Calculated properties

MoSbBi (space group I4/mmm, #139) (+1% biaxial strain in the (001) plane) was studied in r2SCAN+D3(BJ), where its DOS within ~0.2 eV of EF equals 0.517 states/eV per atom, its strain energy per atom equals 1.601 meV atom⁻¹ and its average in-plane stress (tensile positive) equals 1.123 GPa.
Within Vashishta (force field), InP (indium monophosphide) (-2.25% biaxial strain in the (110) plane, other dimensions held) is found to have a strain energy per atom of 14.15 meV atom⁻¹ and an average in-plane stress (tensile positive) of -4.215 GPa.
Rb2NbMnF6 (space group Fm-3m, #225) was studied in r2SCAN, where its formation energy from the elements equals -2.81 eV/atom.
WTe3Se8 (space group R-3m, #166) (at 4 GPa) was studied in r2SCAN+rVV10, where its DOS within ~0.4 eV of EF equals 0.365 states/eV per atom.
LaScIn (space group P4/nmm, #129) was studied in PET-OMAD-S (machine-learned potential), where its softest optical mode frequency at q = 0 (negative if unstable) equals 52.61 cm⁻¹.
Sb4Se4BrCl3 (space group Cm, #8) was studied in r2SCAN+D3(BJ)-ATM, where its formation energy from the elements equals -0.59 eV/atom.
Hf3TaS6TeSe (space group Cm, #8) was studied in LDA (remark: doubtful: it includes the strain energy of another functional's geometry), where its ΔH_mix relative to Hf3TaS6Se2 (C2/m) and Hf3TaS6Te2 (C2/m) equals 1.853 meV atom⁻¹.
MgMoO4 (magnesium molybdate) (space group P21/c, #14) was studied in PBEsol, where its effective mass of electrons equals 3.30 m_e.
Within PBEsol, BaZrAs2 (space group P63/mmc) is found to have a volume per atom of 25.6 Å^3/atom.
When unstrained BaO (Fm-3m) is measured, the band gap is 4.2 eV (single crystal). Within LDA, NiAs-type baria (space group P63/mmc, #194) (-3% biaxial strain in the (11-20) plane) is found to have a computed electronic band gap of 2.29 eV.
Within rVV10, NbS2F2 (space group P-1, #2) (remark: doubtful) is found to have an effective mass of electrons of 2.08 m_e.
Hf3TiO8 (space group C2/m) was studied in r2SCAN (remark: doubtful: two programs disagree under PBEsol), where its κl,avg (300 K) equals 7.312 W/m-K and its orientation-averaged phonon thermal conductivity at 300 K for isotopically pure material equals 7.330 W/m-K.
BaCaI4 (space group Cmmm, #65) was studied in PBEsol+D3(BJ), where its computed electronic band gap equals 3.13 eV.
Au4Zn3 (space group I4/mmm, #139) was studied in PBEsol, where its DOS within ~0.2 eV of EF equals 0.293 states/eV per atom.
YRuIrGa2 (space group I-4m2, #119) was studied in PET-OMat-S (machine-learned potential), where its formation energy from the elements equals -0.56 eV/atom.
L12 NbRu3 (space group Pm-3m) (-2.4% biaxial strain in the (111) plane) was studied in PET-OMat-S (machine-learned potential), where its volume per atom equals 14.4 Å^3/atom.